Compound; Case; Theory; Input band gap at the HSE06 level [eV]
GaAs; temperature: 300, bands: hse06, carriers: electrons, doping: 18; r2SCAN's bands fitted to HSE06's (without spin-orbit coupling); 1.38